We ran Boltzmann equation in r²SCAN on ZrTiRu4Ge2 [P4/mmm] (temperature: 300) and found that its average lattice thermal conductivity at 300 K (r2SCAN) is 17.3 W/(m·K), its lowest principal lattice thermal conductivity at 300 K from the phonon Boltzmann equation with r2SCAN force constants is 16.87 W/(m·K), its κ_L anisotropy (max/min) at 300 K from the r²SCAN phonon BTE is 1.04, its r2SCAN BTE mode-averaged phonon linewidth normalized by frequency at 300 K is 0.30 % and its Wigner coherence term as a fraction of the total lattice thermal conductivity at 300 K (r2SCAN, Boltzmann transport) is 1.00 %.